Simulation summary

We ran r²SCAN on Ga₈C (No. 5) and found that its net magnetization is 0.0 μB per atom.

We ran r²SCAN on ScSn2 (I41/amd) and found that its net magnetization is 0.0 μB per atom.

When Li₅SbTe (No. 109) is calculated with r2SCAN+rVV10, the net magnetization is 0.0 μB per atom.

We ran r2SCAN+rVV10 on Bi₂FeTe₅ (No. 1) and found that its net magnetization is 0.0 μB per atom.

We ran r2SCAN+rVV10 on ScSbS₃ (No. 139) and found that its net magnetization is 0.0 μB per atom.

We ran r²SCAN on HfRu₅Cu₂ (No. 28) (remark: the magnetic order is undecided) and found that its net magnetization is 0.1 μB per atom.

When ScTiRuO6 (P312) is calculated with r2SCAN+U, the net magnetization is 0.0 μB per atom.

When ScIrH₃ (No. 164) is calculated with r²SCAN, the net magnetization is 0.0 μB per atom.